Calculated properties

O vacancy near the interface of amorphous Al2O3 on monolayer WSe2, 4.1 Å into the amorphous Al2O3 from interface 1, at a site bonded to 4 Al / HISS (remark: one site in one model; one charge is only metastable; the same calculation in HSE06 missed its lab check) / E(+1/0) − Ev, 1L-WSe2: 1.92 eV
amorphous In-Ga-Zn oxide (In:Ga:Zn = 1:4:1), O atom (neighbours Ga at 1.84 Å (which has 4 O), Zn at 2.04 Å (5 O), Ga at 2.18 Å (5 O), In at 2.27 Å (6 O)), defect-free, quenched sample 5, 1 eV broadening, energy scale calibrated to ZnO's measured peak / r2SCAN with half a core hole (remark: not checked against measurements; a learned potential made the glass) / σ_peak (O K-edge absorption, 1st of 2 peaks): 0.91 Mb / O K-edge absorption cross section at the 2nd of 2 peaks: 1.27 Mb
Ti2AlN in P63/mmc, V migration by the vacancy mechanism, on Al's site, paired with a vacancy of Al / PBEsol on r2SCAN geometries (remark: the same calculation in r2SCAN missed its lab check; an upper bound) / activation energy of diffusion at a fixed vacancy concentration: 0.93 eV
a regular Si-Ge bond near the interface of SiO2 on Ge(001), 0.2 Å into the amorphous SiO2 from interface 2, total charge 0, reaction: Si-Ge + HF → Si-F + H-Ge / DFT-r2SCAN (remark: one path at one site in one model; an end point may not be fully relaxed; the path dips below its start; not checked against measurements) / energy barrier from the initial state to the transition state: 1.31 eV / reaction energy: -0.45 eV
B_Nb substitutional defect in amorphous NbN, mean over sites / PBEsol on r2SCAN geometries (remark: not checked against measurements; a learned potential made the glass; some hops differ from the host atom's; only 2 sites gave a value; sites were chosen for an easy hop of the host's atom) / dopant–vacancy pair binding energy, adjacent Nb vacancy, positive if attractive: 0.11 eV / Ea(vacancy hop) − Ea(Nb self-hop), from barrier difference minus vacancy binding: -1.04 eV
beta-silicon nitride, complex of aluminum incorporated on the silicon sublattice and antisite silicon on the nitrogen sublattice (Al_Si–Si_N), on the N site with 3 Si neighbours at a mean 1.74 Å, net spin 0 μB at charge 0 and 1 μB at charge -1, in a metastable form at charge 0 / HSE06 + one-dimensional multiphonon theory (remark: one charge is never the lowest (negative U); the pair isn't bound at some charges; from an extrapolated curve; other routes probably dominate; depends on where the coupling is taken; such values missed their lab check badly, and real capture can be far faster) / σp (direct multiphonon, 300 K, q = -1): 3.3e-21 cm² / σp (direct multiphonon, 150 K, q = -1): 2.1e-21 cm² / σp (direct multiphonon, 450 K, q = -1): 8.4e-21 cm² / hole capture coefficient Cp at 300 K by direct multiphonon capture, initial charge state -1: 3.8e-14 cm³/s / activation energy of the hole capture cross section near 300 K for charge state -1: 0.04 eV
amorphous indium-zinc oxide (1:1 In:Zn), O atom (of a hydroxyl; neighbours Zn at 1.93 Å (which has 4 O), Zn at 1.94 Å (4 O); H at 0.980 Å; 0.98 Å from the defect) at interstitial H (charge -1; as a hydroxyl; nearest metals Zn at 2.5 Å, Zn at 2.6 Å, Zn at 2.7 Å, In at 2.9 Å and Zn at 3.2 Å) / DFT-r2SCAN (remark: such values missed their lab check; a learned potential made the glass; it may ionize in a larger cell; metals trap two of the electrons, and in HSE06 such forms are almost never as stable as charge +1; the sign means little, as η is near 1) / ¹⁷O quadrupole coupling C_Q (eQV_zz/h): 6.20 MHz / quadrupole asymmetry parameter η: 0.86
clean NiAl(110) surface, ordered monolayer of the amine C6H7N (R-NH2 → RNH2*, R = phenyl), 3.46 molecules per nm², 2 per cell / rev-vdW-DF2 / average number of bonds formed with the substrate: 1 per molecule / average length of the bonds between the molecule's nitrogen and surface aluminum: 2.21 angstrom